Computed values

With r2SCAN ΔSCF on r2SCAN+rVV10 geometries, we obtain for a C atom (in a molecule with no bond to the surface; bonded to H, N and C; one of 2 alike) of intact adsorbed pyridine on amorphous SiO2 with a surface OH density of 4.1 nm⁻² (areal coverage of 0.69 per square nanometer) (remark: its lab check passed, but had no case like this; one small patch, and a learned potential made the glass; the surface is metastable, as it has a lower form) a C 1s core-electron binding energy (CEBE) from the adsorbate-free substrate's vacuum level on a scale anchored to one measured line of 291.31 eV.